Simulation summary

We ran GGA-PBEsol on the (100) surface of AuCu2In4 (space group C2/m) (3.6 Å film) and found that its vacuum work function is 4.01 eV.
When the Ba₂Zn₂Al (010) surface (space group C2/m) (7.4 Å thick layer) is calculated with r²SCAN, the mean NN distance is 2.824 angstrom, the separation of the film's two opposite outermost atomic planes is 8.145 angstrom and the shortest nearest-neighbor distance is 2.413 angstrom.
We ran GGA-PBEsol on a B substitutional on C (B_{C}) (site 1 of 3) in Y₄C₅ (space group Pbam) (1 in every 20 substituted) and found that its energy of substitution is 1.06 eV.
When Ba3SrSe3Te (space group Pmmm) is calculated with r²SCAN, the mean interatomic distance between strontium and its 6 nearest neighbouring atoms is 3.306 angstrom.
We ran OFR2 on the AgCl (110) surface (space group P4₂/mnm) (17.5 Å thick layer) (remark: doubtful: it includes the strain energy of another functional's geometry) and found that its E_surf is 0.06 J/m^2.
When a neutral missing As atom (v_{As}) (5-fold site) in Sr₂Cu₄GeAs₃ (space group P4̄m2) (pure-element reservoirs, 30-atom supercell) is calculated with MACE-MPA-0 (machine-learned potential), the formation enthalpy is 2.50 eV.
We ran GGA-PBEsol on the Pt₅NiCu₄ (110) surface (space group P4/mmm) (3.8 Å thick layer) and found that its electronic density of states near the Fermi level (within about 0.2 eV) is 1.302 states/eV per atom, its spin polarisation of the electronic states near the Fermi level is -22.12 % and its largest single-site spin moment (m_max) is 0.873 μ_B.
We ran r2SCAN+D3(BJ) on Sb₄AsTe₇ (space group P3̄m1) and found that its electronic density of states near the Fermi level (within about 0.4 eV) is 0.365 states/eV per atom.
We ran HSE on Cd substituting for Ag in Ag2SnSSe2 (space group Cm) (1 in 12) and found that its calculated widest DOS gap near the Fermi level EF is 0.650 eV and its calculated E_gap (HOMO-LUMO) is 0.000 eV.
We ran HSE on the Mn₃Pt₂Ni₅ (110) surface (space group Pmmm) (4.2 Å thick layer) and found that its magnetic moment per atom is 1.84 μ_B/atom.
We ran optB86b-vdW on Sn₂Si₅C₆Ge (space group R3m) (remark: doubtful: it includes the strain energy of another functional's geometry) and found that its formation energy is 0.31 eV/atom.
When a neutral missing Au atom (v_{Au}) (next to 8 Au, 2 Ga and 2 Zn) in Au₆ZnGa (space group C2/m) (simulation box of 32 atoms) is calculated with N12 (remark: doubtful), the electronic density of states near the Fermi level (within about 0.4 eV) is 0.274 states/eV per atom.